DFT results

Calculations on HfSe3 (P21/m) (bands: hse06, direction: fastest, kelvin: 300, field: 100, length: 50, deformation: 0.7) with ensemble Monte Carlo (on r2SCAN's valleys corrected by HSE06, with an input set by hand) (remark: with an input chosen by hand, with couplings borrowed from higher states, still rising where the simulation ends) yield an electron peak velocity v_peak of 1.39 10⁷ cm/s.
With ensemble Monte Carlo (on r2SCAN's valleys corrected by HSE06, with an input set by hand), we obtain for Ag2ZnSiSe4 (I-4) (bands: hse06, direction: fastest, kelvin: 300, field: 100, length: 50, height: 0.65) (remark: with an input chosen by hand) an electron peak velocity v_peak of 1.61 10⁷ cm/s, a field required for 90% of maximum electron velocity of 19 kV/cm, a field Ep at the maximum of the electron velocity-field characteristic of 26 kV/cm, an electron velocity roll-off from the peak field Ep to 2E_p of 34 %, a drift velocity of electrons in an electric field of 100 kV/cm of 0.69 10⁷ cm/s and an average carrier energy for electrons under a 100 kV/cm applied field of 0.616 eV.
Calculations on SbSe3Y (P21/m) (bands: r2scan, direction: fastest, kelvin: 300, field: 100, length: 50) with Monte Carlo on r2SCAN's valleys yield an electron peak velocity v_peak of 0.86 10⁷ cm/s, a field required for 90% of maximum electron velocity of 110 kV/cm, a field Ep at the maximum of the electron velocity-field characteristic of 150 kV/cm, an electron velocity roll-off from the peak field Ep to 2E_p of 22 %, a drift velocity of electrons in an electric field of 100 kV/cm of 0.72 10⁷ cm/s and an average carrier energy for electrons under a 100 kV/cm applied field of 0.091 eV.
With ensemble Monte Carlo (on r2SCAN's valleys corrected by HSE06, with an input set by hand), we obtain for Cu4S4Ti (I-42m) (bands: hse06, direction: fastest, kelvin: 300, field: 100, length: 50, mass: 2) (remark: with an input chosen by hand, with imaginary phonons left out) an electron peak velocity v_peak of 0.32 10⁷ cm/s, a field required for 90% of maximum electron velocity of 430 kV/cm, an electron velocity roll-off from the peak field Ep to 2E_p of 8 %, a drift velocity of electrons in an electric field of 100 kV/cm of 0.13 10⁷ cm/s, an average carrier energy for electrons under a 100 kV/cm applied field of 0.045 eV and a mean electron velocity over the first 50 nm of travel (E = 100 kV/cm) of 0.129 10⁷ cm/s.
With ensemble Monte Carlo (on r2SCAN's valleys corrected by HSE06), we obtain for Hg2ZnS3 (Cc) (bands: hse06, direction: fastest, kelvin: 300, field: 100, length: 50) an electron peak velocity v_peak of 2.14 10⁷ cm/s, a field required for 90% of maximum electron velocity of 25 kV/cm, a mean electron velocity over the first 50 nm of travel (E = 100 kV/cm) of 3.57 10⁷ cm/s and a μe along the field (Monte Carlo) of 930 cm²/(V s).
With ensemble Monte Carlo (on r2SCAN's valleys corrected by HSE06), we obtain for AgInMgSe3 (C2221) (bands: hse06, direction: fastest, kelvin: 300, field: 100, length: 50) an electron peak velocity v_peak of 1.72 10⁷ cm/s, a field required for 90% of maximum electron velocity of 25 kV/cm, a mean electron velocity over the first 50 nm of travel (E = 100 kV/cm) of 3.04 10⁷ cm/s and a μe along the field (Monte Carlo) of 780 cm²/(V s).
With ensemble Monte Carlo (on r2SCAN's valleys corrected by HSE06, with an input set by hand), we obtain for K2MgTe2 (Ibam) (bands: hse06, direction: fastest, kelvin: 300, field: 100, length: 50, height: 0.22) (remark: with an input chosen by hand) an electron peak velocity v_peak of 0.62 10⁷ cm/s, a field required for 90% of maximum electron velocity of 51 kV/cm, a field Ep at the maximum of the electron velocity-field characteristic of 69 kV/cm, an electron velocity roll-off from the peak field Ep to 2E_p of 26 %, a drift velocity of electrons in an electric field of 100 kV/cm of 0.54 10⁷ cm/s and an average carrier energy for electrons under a 100 kV/cm applied field of 0.224 eV.
With Monte Carlo on r2SCAN's valleys, we obtain for AlNa3P2 (Ibam) (bands: r2scan, direction: fastest, kelvin: 300, field: 100, length: 50) (remark: with couplings borrowed from higher states) an electron peak velocity v_peak of 0.92 10⁷ cm/s, a field required for 90% of maximum electron velocity of 190 kV/cm, an electron velocity roll-off from the peak field Ep to 2E_p of 18 %, a drift velocity of electrons in an electric field of 100 kV/cm of 0.50 10⁷ cm/s, an average carrier energy for electrons under a 100 kV/cm applied field of 0.056 eV and a mean electron velocity over the first 50 nm of travel (E = 100 kV/cm) of 0.48 10⁷ cm/s.
With ensemble Monte Carlo (on r2SCAN's valleys corrected by HSE06), we obtain for BaSrInSbO6 (F-43m) (remark: with imaginary phonons left out) an electron peak velocity v_peak of 2.40 10⁷ cm/s, a field required for 90% of maximum electron velocity of 280 kV/cm, a μe along the field (Monte Carlo) of 130 cm²/(V s), a field Ep at the maximum of the electron velocity-field characteristic of 360 kV/cm, an average carrier energy for electrons under a 300 kV/cm applied field of 0.397 eV and a mean electron velocity over the first 50 nm of travel (E = 300 kV/cm) of 2.09 10⁷ cm/s.
Calculations on AsInO3 (Pnma) (bands: hse06, direction: fastest, kelvin: 300, field: 300, length: 50) with ensemble Monte Carlo (on r2SCAN's valleys corrected by HSE06) (remark: with couplings borrowed from higher states) yield an electron peak velocity v_peak of 1.05 10⁷ cm/s, a field required for 90% of maximum electron velocity of 610 kV/cm, a drift velocity of electrons in an electric field of 300 kV/cm of 0.72 10⁷ cm/s, an average carrier energy for electrons under a 300 kV/cm applied field of 0.064 eV, a mean electron velocity over the first 50 nm of travel (E = 300 kV/cm) of 0.71 10⁷ cm/s and a μe along the field (Monte Carlo) of 46 cm²/(V s).
Calculations on NaS2Si (P2/m) (bands: hse06, direction: fastest, kelvin: 300, field: 100, length: 50) with ensemble Monte Carlo (on r2SCAN's valleys corrected by HSE06) (remark: with couplings borrowed from higher states, still rising where the simulation ends) yield an electron peak velocity v_peak of 2.07 10⁷ cm/s.
Calculations on CsKSe3 (Cmc21) (bands: hse06, direction: fastest, kelvin: 300, field: 100, length: 50, screening: 0.11) with ensemble Monte Carlo (on r2SCAN's valleys corrected by HSE06, with an input set by hand) (remark: with an input chosen by hand) yield an electron peak velocity v_peak of 0.67 10⁷ cm/s, a field required for 90% of maximum electron velocity of 170 kV/cm, an electron velocity roll-off from the peak field Ep to 2E_p of 14 %, a drift velocity of electrons in an electric field of 100 kV/cm of 0.43 10⁷ cm/s, an average carrier energy for electrons under a 100 kV/cm applied field of 0.061 eV and a mean electron velocity over the first 50 nm of travel (E = 100 kV/cm) of 0.42 10⁷ cm/s.